Simulation summary

IrNiMg2O6 (P21/c)
functional: r2SCAN+DMFT at 600 K
resistivity change with the assumed scattering rate scaled by 0.1: 52 %

AgNaSb2 (C2221)
functional: HSE
theoretical energy band gap: 0.53 eV

Al4Hf3C6(0001) surface (R-3m)
functional: r²SCAN
electron work function: 4.15 eV

NbO2I (Ama2)
functional: G₀W₀@r2SCAN (with r2SCAN's spin-orbit coupling added)
minimum vertical band gap from one-shot GW with spin-orbit coupling: 2.17 eV
theoretical offset of the smallest direct gap above the band gap in G0W0 with SOC: 0.02 eV